Simulation summary

amorphous Ga-Zn oxide (Ga:Zn = 1:1), O atom (bonded to 2 Ga and 1 Zn; 3.61 Å from the defect) at interstitial H (charge +1; as a hydroxyl; nearest metals Zn at 2.2 Å, Zn at 2.5 Å, Ga at 2.7 Å, Zn at 2.7 Å and Ga at 2.8 Å); DFT-r2SCAN (remark: such values missed their lab check; a learned potential made the glass; includes a lasting rearrangement of the glass); ¹⁷O C_Q: 5.50 MHz; asymmetry parameter of the nuclear quadrupole interaction: 0.34
amorphous multicomponent oxide with In, Ga and Zn cations in a mole ratio of 1:4:1, O atom (bonded to 1 In and 2 Ga at 1.84 to 2.08 Å) (the lower in coupling of 2 such), quenched structure 6, no defects; r²SCAN with semicore states (remark: such values missed their lab check; a learned potential made the glass); ¹⁷O C_Q: 5.56 MHz